Calculated properties

orthorhombic lithium rhodate(IV) (space group Fddd)
functional: r2SCAN
magnetization M: 0.17 Bohr magnetons per atom

orthorhombic GaInSn4 (space group Immm)
functional: r2SCAN
Im ε_inter at ħω = 0.5 eV: 89
Im ε_inter at ħω = 0.75 eV: 94
Im ε_inter at ħω = 1 eV: 87
Im ε_inter at ħω = 1.25 eV: 61
Im ε_inter at ħω = 1.5 eV: 40
Im ε_inter at ħω = 2 eV: 23

trigonal Br6CaInTb (space group P-31c)
functional: HSE06
remark: 4f levels left out
calculated direct gap E_g^dir: 3.98 eV

MnGa2I2Cl6 (space group C2/m)
functional: r2SCAN+U+rVV10
electron eff. mass (17° off the (100) normal): 0.36 m0
electron effective mass along a direction 17° from [001]: 0.89 m0
electron m* (∥ b): 0.98 m0

monoclinic Co3Ho2Si5 (space group C2/c)
functional: r2SCAN
5d-projected electron count per Ho site in the occupied bands: 2.5
band center ε_5d − E_F of occupied Ho states: -3.29 eV
3d-projected electron count per Co site in the occupied bands: 8.0
band center ε_3d − E_F of occupied Co states: -2.08 eV
3p-projected electron count per Si site in the occupied bands: 2.8
band center ε_3p − E_F of occupied Si states: -4.07 eV

tetragonal As3Ca2CuPd4 (space group P-4m2)
functional: r2SCAN
free-carrier plasma energy without interband screening: 4.00 eV
smallest eigenvalue of the unscreened plasma frequency tensor: 3.14 eV
lowest plasmon energy ħω_pl: 13.80 eV
quasi-static Q_LSPR (−ε_1/ε_2) at 633 nm: 0.24
fraction of incident sunlight absorbed by an opaque specimen: 44 %
light transmittance τ_v of a 10 nm layer: 39 %

La2Tc2O9 (space group P-1)
functional: r2SCAN
enthalpy of formation: -2.47 eV atom⁻¹

hexagonal Co12P7V2 (space group P-6)
functional: r2SCAN
average net Bader charge per V atom: 1.25 e
average net Bader charge per Co atom: 0.15 e
average net Bader charge per P atom: -0.61 e

Mg3CuAu4 (space group P4/mmm)
functional: r2SCAN
Cu–Au nearest-neighbor distance: 2.71 Å
Mg–Au nearest-neighbor distance: 2.78 Å

tetragonal AgAu4Mg2Pd (space group P4/mmm)
functional: r2SCAN
total DOS at the Fermi energy calculated with SOC: 0.30 per eV per atom

monoclinic Al3Ba3In8 (space group C2/m)
functional: r2SCAN
Fermi-level density of states: 0.41 per eV per atom

monoclinic calcium diazenide (space group C2/c)
functional: r2SCAN
mean Bader atomic volume of calcium: 11.9 Å^3
mean Bader atomic volume of nitrogen: 13.4 Å^3

monoclinic N2NpTeZr (space group P21/m)
functional: r2SCAN
hole effective mass along the b axis: 0.33 m0
m*_h (4° off [101]): 1.0 m0
m*_h (11° off [10−1]): 5.0 m0

cubic Cu2LiSi (space group Fm-3m)
functional: r2SCAN
mean Bader atomic volume of lithium: 2.9 Å^3
mean Bader atomic volume of copper: 13.8 Å^3
mean Bader atomic volume of silicon: 15.9 Å^3

tetragonal Ba2Cu3PdSn4 (space group P-4m2)
functional: r2SCAN
Fermi-level density of states: 0.47 per eV per atom

tetragonal GaIrMnV (space group I-4m2)
functional: r2SCAN
site-resolved magnetic moment (V): -1.46 Bohr magnetons
site-resolved magnetic moment (Mn): 3.25 Bohr magnetons
site-resolved magnetic moment (Ir): 0.18 Bohr magnetons
site-resolved magnetic moment (Ga): -0.04 Bohr magnetons